First-principles data

crystal	space group	method	remark	highest-frequency Γ mode without LO–TO splitting [cm-1]
Pb2HfSnO6	I4mm	MACE-MPA-0 (machine-learned potential)	without LO-TO splitting	738
SrB6	Pm-3m	DFT (PBEsol)	without LO-TO splitting	1227